Simulation summary

r²SCAN predicts that CrWSi4 [F222] (remark: doubtful: the cell and its end members may not have kept one structure) has an energy of mixing from CrSi2 and WSi2 in the Fddd structure of 28.81 meV/atom.